{"formula": "tetragonal Ti4TaV3N4", "sg": "I4mm", "xc": "SevenNet-0 (machine-learned potential)", "remark": "doubtful: the cell and its end members may not have kept one structure", "mixing energy relative to TiVN and TiTaN in the P4/nmm structure [meV per atom]": 37.99}